Simulation summary

PET-OMat-S (machine-learned potential) run on hexagonal SrNiPdSi (P-6m2) finished: lowest optical-branch frequency at the BZ center (negative for an imaginary mode) = 42.29 cm^-1
GGA-PBEsol run on tetragonal RaCrS2 (P4/nmm), biaxial ε∥ = +3%, (001) plane finished: V/N = 25 Å³ per atom
WC run on CaMg5Se6 (C2/m), -0.8% biaxial strain in the (100) plane finished: V/N = 21 Å³ per atom
r2SCAN+rVV10 run on rhombohedral WCo4NiSi9 (R3m), uniaxially strained by -2.4% along [1-100] finished: calculated band gap = 0.0 eV
EAM (force field) run on monoclinic Co3Cu7 (C2/m) finished: shear modulus (VRH average) = 56.91 GPa, VRH Young's modulus = 148.6 GPa, Poisson's ratio from the Hill-averaged bulk and shear moduli = 0.305, longitudinal wave speed cL in a polycrystal = 4.779 km/s, shear sound speed (polycrystalline) = 2.530 km/s, Debye temperature from elastic constants = 371.8 K
PET-MAD-S 1.6 (machine-learned potential) run on tetragonal LaAgIn5 (P4/mmm) finished: C44 = 16.66 GPa, Poisson's ratio from the Hill-averaged bulk and shear moduli = 0.334, longitudinal wave speed cL in a polycrystal = 3.132 km/s, shear sound speed (polycrystalline) = 1.565 km/s, Debye temperature from elastic constants = 177.2 K
MACE-MPA-0 (machine-learned potential) run on orthorhombic Cu2PtNiAl4 (Imma) finished: heat of formation = -0.5 eV per atom
PET-OMat-S (machine-learned potential) run on orthorhombic Mn2NiAu3 (Cmmm) finished: V/N = 16 Å³ per atom
SevenNet-0+D3(BJ) (machine-learned potential) run on rhombohedral Ag2MnSeO6 (R3) finished: V/N = 12 Å³ per atom
GGA-PBEsol run on ScHfIn4 (F-43m) finished: Poisson's ratio from the Hill-averaged bulk and shear moduli = 0.282, longitudinal wave speed cL in a polycrystal = 4.020 km/s, shear sound speed (polycrystalline) = 2.214 km/s, Debye temperature from elastic constants = 262.2 K
optPBE-vdW run on tetragonal Ba5Ga (P4/mmm) finished: density of electronic states g(E) within roughly 0.2 eV on either side of the Fermi level = 1.496 states/eV per atom
HSE run on hexagonal Ti4Al3 (P6/mmm), uniaxially strained by -1% along [11-20] finished: density of electronic states g(E) within roughly 0.2 eV on either side of the Fermi level = 0.385 states/eV per atom, elastic strain energy = 1.312 meV per atom, σ_uniaxial (tensile > 0) = -2.694 GPa